Computed values

MnNBr in P-6m2, No. 187 / r²SCAN+rVV10 (remark: not the ground state) / largest on-site spin moment 4.423 μ_B
Mg3Mn3CoO8 in C2/m, No. 12 / PBE+U / largest on-site spin moment 4.560 μ_B